Compound  Case  Functional  Remark  Result
fluorinated monoclinic HfO2(-111), with 18.3 F per nm²  top Hf atom (originally bonded to 6 F; already out on the surface, 6.3 Å from its lattice site) carrying 2 CF3COO (the surface has 2 F fewer), in a rebuilt form of the surface, 1.31 nm² cell  r2SCAN+rVV10  the surface has many rebuilt forms, and lower ones may exist; the surface is metastable, as it has a lower form  Hf Bader charge 2.87 e; sum of the Bader charges of the ligands -1.42 e; outward displacement of the Hf atom -0.46 Å; shortest Hf–surface bond length 2.08 Å; number of remaining Hf–surface bonds 2
Hf substitution at Mo paired with a neighbouring H adatom, free-standing 2D 2H-MoSe₂  -  HSE06 hybrid DFT  the same atoms are lower as another defect; such sites, shapes and spins missed their lab check  Bader charge of Hf for the defect in charge state 0 1.85 e; distance from H to the nearest Se atom, charge state q = 0 1.57 Å; Bader charge of H for the defect in charge state 0 -0.09 e; total spin moment, charge state -1 0.0 Bohr magnetons; distance from Hf to the nearest H atom, charge state q = -1 2.04 Å; Bader charge of Hf for the defect in charge state -1 1.83 e